Computed values

r²SCAN run on orthorhombic AlInN6Sc4 (Amm2) (remark: doubtful) finished: hole effective mass (harmonic mean over directions) = 0.588 m_e
PBEsol run on Cs2K2AgAuSb2 (P-1) finished: hole effective mass (harmonic mean over directions) = 1.569 m_e, G_Hill = 8.45 GPa, VRH-averaged elastic modulus E = 21.92 GPa, largest normal-mode wavenumber at the simulation cell's Brillouin-zone center = 191.5 cm⁻¹, ΔE_mix vs. P21/m CsKAgSb and P21/m CsKAuSb = -0.603 meV per atom, Poisson's ratio (Voigt–Reuss–Hill average) = 0.298
PBEsol+D3(BJ) run on rhombohedral ordered Ga1.5Al1.5BAs4 (R3m) finished: hole effective mass (harmonic mean over directions) = 0.195 m_e
r²SCAN run on monoclinic BiK3Mg2O6 (C2/m) (remark: doubtful) finished: hole effective mass (harmonic mean over directions) = 2.348 m_e